First-principles data

According to transition-state theory on RPBE//r2SCAN+rVV10, the reaction H* + H* → H2(g) (recombinative desorption) at neighbouring atoms of two dimers in one row (Si-H and Ge-H) on hydrogen-passivated silicon (001) surface with 2×1 periodicity (2.36 nm² cell) (remark: r2SCAN+rVV10 missed its lab check on barriers) has a log10(k/s⁻¹) at 400 °C of 1.2, a log10(k/s⁻¹) at 600 °C of 4.2, a log10(k/s⁻¹) at 800 °C of 6.1 and a log10(k/s⁻¹) at 1000 °C of 7.4.

At the transition-state theory on HSE06-D3(BJ)//r2SCAN+rVV10 level, the etch step (*O)2SiF2 + HF(g) + HF(g) → (*O)SiF3 + *OH + HF(g) (HF breaking the Si-O back bond, with a second HF as the proton's relay) on SiO2 (amorphous, F coverage 4.1 nm⁻²) (at the Si that starts bonded to F at 1.56, F at 1.58, O at 1.60 and O at 1.61 Å, whose 1.61 Å bond breaks, 1.45 nm² cell) (remark: r2SCAN+rVV10 missed its lab check on barriers; a lower adsorbed state, with the proton already passed, may exist; one patch of a glass that a learned potential made; one site of one small amorphous model; the surface is metastable, as it has a lower form) shows a log base 10 of the per-second reaction rate constant of the adsorbed species at 25 °C of 0.5, a log base 10 of the per-second reaction rate constant of the adsorbed species at 250 °C of 5.2 and a log base 10 of the per-second reaction rate constant of the adsorbed species at 600 °C of 7.7.